Simulation summary

crystal  system  functional  remark  result
glassy ZnSnO3  reaction Sn-O + H2 → Sn-H + H-O of one molecule with one Sn-O bond, at one 2.09 Å bond picked as typical, with the attacked Sn bonded to 6 O, and the leaving O to 2 Sn and 1 Zn at angles of 98° and 108° to the bond, with the molecule beside it, before it reacts  r2SCAN+rVV10  a learned potential made the glass  Sn–O distance for the scissile bond (attacked to departing atom) 2.10 Å; Sn(attacked)–H(attacking, from the molecule) distance 3.35 Å; distance between the attacking H of the molecule and the transferred H 0.75 Å; d(O_leaving–H_transferred) 1.99 Å
glassy SnO2  reaction Sn-O + H2O → Sn-OH + H-O of one molecule with one Sn-O bond, at one 2.04 Å bond picked as typical, with the attacked Sn bonded to 7 O, and the leaving O to 3 Sn at angles of 109° and 133° to the bond, in the product  r2SCAN+rVV10  a learned potential made the glass; other bonds change too  Sn–O distance for the scissile bond (attacked to departing atom) 3.40 Å; d(Sn–O) between the attacked atom and the O from the molecule 2.03 Å; separation between the incoming molecule's O and the transferred H 2.05 Å; d(O_leaving–H_transferred) 0.96 Å